Simulation summary

Formula	Symmetry	Case	Theory	Result
RbK3Au2Bi2	Pm	-	r²SCAN+rVV10	electron effective mass m* 0.37 m₀
Gd3Ni6Si2	Im-3m	155Gd Mössbauer spectrum	r2SCAN meta-GGA	isomer shift δ at the Gd site referred to a source embedded in SmPd₃ 0.18 mm/s; signed quadrupole coupling constant (QCC) of Gd 7.20 mm/s; gadolinium electric field gradient (V_zz) 16.3 ×10²¹ V/m²; Gd quadrupolar asymmetry parameter η_Q 0.01